Simulation summary

r2SCAN with spin-orbit coupling gives rhombohedral ScKTe2 (#166) a r2SCAN spin splitting at the valence band maximum of 0.000 meV, a Rashba parameter at the VBM (r2SCAN) of 0.00 eV Å, a CBM spin splitting (r2SCAN) of 0.000 meV, an αR (CBM, r2SCAN) of 0.00 eV Å and a valence-band-edge valley splitting calculated with r²SCAN of 0.000 meV.